First-principles data

Compound & Symmetry & Case & Functional & Total spin magnetic moment of the cell [μ_B] & Largest on-site spin moment [μ_B] \\
\hline
Al3GaAs2P2 & Pm, monoclinic & neutral As vacancy (next to 4 Al), 32-atom cell & PBEsol & 0.924 & 0.041 \\